Computed values

* TaMoS3Se (#8), freestanding sheet, 2 layers: rVV10 calculated energy band gap 0.00 eV
* strontium polonide (SrPo) (#225), (001) slab, 10.1 Å film: r2SCAN meta-GGA calculated energy band gap 2.21 eV
* YNi4Ga2Al (R-3m), (11-20) surface, 6.0 Å film: HSE06 hybrid DFT calculated energy band gap 0.00 eV
* (001) MgZnO2 surface (#141), 4.3 Å film: HSEsol calculated energy band gap 2.76 eV [experiment: Mg0.5Zn0.5O (alloy): band gap = 4.5 eV (film)]